Simulation summary

Compound & System & Theory & Remark & Result \\
\hline
bare molybdenum(110) & MoCl5 adsorbed on a full inhibitor layer of benzenethiol (bound by PhSH → C6H5S* + ½ H2; 2.0 per nm²), less one molecule per cell,, in-plane cell area 1.54 nm², pressure of the gas 10 Pa & transition-state theory on optB88-vdW//r²SCAN+rVV10 & not checked against measurements; its electronic state is in doubt; with estimated vibrations & log10 of the fractional coverage of physisorbed or chemisorbed intact molecules in equilibrium with the gas at 400 °C, not counting reactions 0.0 \\
bare iridium(111) & bis(ethylcyclopentadienyl)ruthenium adsorbed on a full inhibitor layer of aniline (bound by aniline → aniline*; 1.3 per nm²), in-plane cell area 1.59 nm², pressure of the gas 10 Pa & transition-state theory on optB88-vdW//r²SCAN+rVV10 & not checked against measurements; with estimated vibrations & log10 of the fractional coverage of physisorbed or chemisorbed intact molecules in equilibrium with the gas at 250 °C, not counting reactions -1.9 \\
a-MoO3 with 4.1 OH/nm² (Mo native oxide model) & tricarbonyl(trimethylenemethane)ruthenium adsorbed on a full inhibitor layer of aniline (bound by aniline + OH* → C6H6N* + H2O; 2.7 per nm²), less one molecule per cell,, in-plane cell area 1.46 nm², pressure of the gas 10 Pa & transition-state theory on rev-vdW-DF2//r²SCAN+rVV10 & not checked against measurements; one patch of a glass that a learned potential made; with estimated vibrations & log10 of the fractional coverage of physisorbed or chemisorbed intact molecules in equilibrium with the gas at 250 °C, not counting reactions -6.2 \\
amorphous Si3N4 with surface densities of 4.3 NH2 and 4.3 NH per nm² & tetrakis(dimethylamido)hafnium adsorbed on a full inhibitor layer of pinacolborane (bound by HBpin + H* → BC6H12O2* + H2; 1.7 per nm²), less one molecule per cell,, in-plane cell area 1.16 nm², pressure of the gas 10 Pa & transition-state theory on r²SCAN+rVV10 & not checked against measurements; crowded by its periodic images; one patch of a glass that a learned potential made; the slab has a lower form; with estimated vibrations & log10 of the fractional coverage of physisorbed or chemisorbed intact molecules in equilibrium with the gas at 250 °C, not counting reactions -8.8 \\